molybdenum rhenium sulfide MoReS₄ (C2/m, no. 12) / GAM / average DOS within approximately ±0.4 eV of the Fermi level 0.454 states/eV per atom
Mg-Ag-Ga compound Mg₃Ag₂Ga₉ (C2/m, no. 12), Pb substitutional on Ag, 1 in 4 / HSEsol / average DOS within approximately ±0.4 eV of the Fermi level 0.289 states/eV per atom
Pd-Pt-Sn compound Pd₇PtSn (Fmm2, no. 42) / DFT (PBEsol) / average DOS within approximately ±0.4 eV of the Fermi level 1.007 states/eV per atom / E_mix (ref. Pd₈Sn and Pt₈Sn, both I4/mmm) -1.533 meV per atom
Ru-Pt compound Ru₅Pt₇ (Cm, no. 8) / r2SCAN+SOC / average DOS within approximately ±0.4 eV of the Fermi level 0.991 states/eV per atom
V-Ag-Ga compound VAgGa (P4/nmm, no. 129), Mo substitutional on vanadium, 1 in 8 / HSEsol / average DOS within approximately ±0.4 eV of the Fermi level 0.317 states/eV per atom
L21 HfCo₂Ga, neutral Ga-site vacancy, 32-atom cell / SOGGA11 / average DOS within approximately ±0.4 eV of the Fermi level 0.677 states/eV per atom / spin polarization around the Fermi energy 20.39 % / M_tot per cell 4.683 μ_B / maximum spin magnetic moment on a single atom 0.374 μ_B
barium scandium tin oxide Ba₂ScSnO₆ (Fm-3m, no. 225), Bi substitutional on Sn, 1 in 4 / BEEF-vdW / average DOS within approximately ±0.4 eV of the Fermi level 0.667 states/eV per atom
scandium vanadium rhodium boride Sc₂VRh₅B₂ (P4/mbm, no. 127), neutral Rh-on-vanadium antisite defect, 40-atom cell / HSE06 hybrid DFT / average DOS within approximately ±0.4 eV of the Fermi level 0.254 states/eV per atom / spin polarization around the Fermi energy 16.43 % / M_tot per cell 5.862 μ_B / maximum spin magnetic moment on a single atom 1.718 μ_B
rhodium nickel selenide RhNi₃Se₈ (P-3m1, no. 164) / rVV10 / average DOS within approximately ±0.4 eV of the Fermi level 0.462 states/eV per atom
Fe2Co3Ge (P-3m1), neutral Ge vacancy, 36-atom cell / GAM (remark: doubtful) / average DOS within approximately ±0.4 eV of the Fermi level 0.507 states/eV per atom / spin polarization around the Fermi energy -34.87 % / M_tot per cell 62.63 μ_B
Ca2IrGaO6 (C2/m), Ge substituting for Ga, 1 in 4 / r2SCAN meta-GGA / average DOS within approximately ±0.4 eV of the Fermi level 0.304 states/eV per atom / spin polarization around the Fermi energy -72.77 % / M_tot per cell 6.996 μ_B / maximum spin magnetic moment on a single atom 0.848 μ_B
SrFe₂PAs (I4mm, no. 107), Pb substitutional on As, 1 in 5 / r2SCAN+SOC / average DOS within approximately ±0.4 eV of the Fermi level 0.682 states/eV per atom